Computed values

compound & symmetry & case & theory & remark & result \\
\hline
Hg$_{4}$SSe$_{2}$Te & R3m & under biaxial strain of -0.75% in the (10-10) plane & r2SCAN & doubtful: the k-mesh, or the interpolation on it, may be too coarse & shortest bond length from Te to its first coordination sphere 2.777 angstrom \\
CdPb$_{4}$S$_{2}$Te$_{3}$ & Cm & - & r2SCAN & - & shortest bond length from Te to its first coordination sphere 2.888 angstrom; maximum first-shell bond length around tellurium 3.781 angstrom \\
SbSe$_{4}$Te & C2/c & - & r2SCAN+D3(BJ) & - & shortest bond length from Te to its first coordination sphere 2.790 angstrom; maximum first-shell bond length around tellurium 2.813 angstrom \\
SeTe$_{7}$W$_{4}$ & Pm & - & r2SCAN+rVV10 & - & shortest bond length from Te to its first coordination sphere 2.719 angstrom; maximum first-shell bond length around tellurium 2.741 angstrom \\
Ge$_{5}$Se$_{5}$SnTe & P2/m & - & r2SCAN & - & shortest bond length from Te to its first coordination sphere 2.904 angstrom; maximum first-shell bond length around tellurium 2.925 angstrom \\
AsTe$_{2}$ & C2/m & - & rev-vdW-DF2 & - & shortest bond length from Te to its first coordination sphere 2.669 angstrom; maximum first-shell bond length around tellurium 2.973 angstrom \\
GaIn$_{2}$Se$_{2}$Te & Cm & - & HSE06+D3 & - & shortest bond length from Te to its first coordination sphere 2.656 angstrom; maximum first-shell bond length around tellurium 2.802 angstrom \\
Ge3SeTe2 & Pmmn & +2.4% uniaxial strain along [100] & r2SCAN & doubtful & shortest bond length from Te to its first coordination sphere 2.835 angstrom; maximum first-shell bond length around tellurium 3.198 angstrom \\
Ag2CdSiS3Te & Cm & - & HSE06 & - & shortest bond length from Te to its first coordination sphere 2.512 angstrom; maximum first-shell bond length around tellurium 2.800 angstrom \\
HgPbTe$_{2}$ & C2/m & - & r2SCAN & - & shortest bond length from Te to its first coordination sphere 2.987 angstrom; maximum first-shell bond length around tellurium 3.280 angstrom \\
AgGe$_{2}$SnTe$_{4}$ & P2/m & - & r2SCAN & - & shortest bond length from Te to its first coordination sphere 2.944 angstrom; maximum first-shell bond length around tellurium 3.072 angstrom \\
monoclinic niobium ditelluride & C2/m & - & r2SCAN & - & shortest bond length from Te to its first coordination sphere 2.675 angstrom; maximum first-shell bond length around tellurium 2.932 angstrom \\